At the DFT-LDA level, HfTiV2Ge2 (I4mm) shows a D(E) averaged from about 0.4 eV below to about 0.4 eV above E_F of 0.633 states/eV per atom.

According to TASK, CdMnSn (P4/nmm) (remark: not the ground state) has a D(E) averaged from about 0.4 eV below to about 0.4 eV above E_F of 0.434 states/eV per atom and a highest spin moment of any atom of 4.179 μ_B.

At the DFT-LDA level, nine-layer rhombohedral BaO3Ru (strained +5.4% in shear between [1-100] and [11-20]) shows a D(E) averaged from about 0.4 eV below to about 0.4 eV above E_F of 0.602 states/eV per atom.

At the DFT (r2SCAN) level, NbMoRuNi intermetallic (P-1) shows a D(E) averaged from about 0.4 eV below to about 0.4 eV above E_F of 0.758 states/eV per atom.

According to DFT (PBEsol), As6CdGe3MgZn (P1) has a D(E) averaged from about 0.4 eV below to about 0.4 eV above E_F of 0.169 states/eV per atom, a G_VRH of 25.72 GPa, a polycrystalline Young's modulus (Hill) of 67.56 GPa, a maximum phonon frequency at Γ (simulation cell) of 313.3 cm⁻¹, a ΔH_mix relative to MgZn2Ge3As6 (C2) and MgCd2Ge3As6 (C2) of 3.496 meV per atom and a ν (Hill average) of 0.314.

At the DFT (r2SCAN) level, Rh3Pd3Zn3In2Ga (Cmm2) shows a D(E) averaged from about 0.4 eV below to about 0.4 eV above E_F of 0.337 states/eV per atom and a maximum phonon frequency at Γ (simulation cell) of 221.5 cm⁻¹.

At the MS0 level, Ta2NbMo3 (P4/mmm) shows a D(E) averaged from about 0.4 eV below to about 0.4 eV above E_F of 0.686 states/eV per atom.

According to DFT (r2SCAN), La6As2PSb3 (C2/m) has a D(E) averaged from about 0.4 eV below to about 0.4 eV above E_F of 0.128 states/eV per atom, a maximum phonon frequency at Γ (simulation cell) of 201.4 cm⁻¹ and a ΔH_mix relative to La2AsSb (R-3m) and La2PSb (R-3m) of 0.975 meV per atom.